DFT (PBEsol) predicts that the band of the bend of OH bonded to Si (mixed with the Si-O stretch of OH bonded to Si; motion of the slab's own bonds; the 3rd highest in wavenumber of 3 such; 3 modes per cell) on amorphous SiO2 with 4.1 OH/nm² (1.5 nm² cell) (remark: not checked against measurements; one small patch, and a learned potential made the glass; less sure, as it couples to atoms that were held) has an out-of-plane IR intensity per cell of 110 km/mol.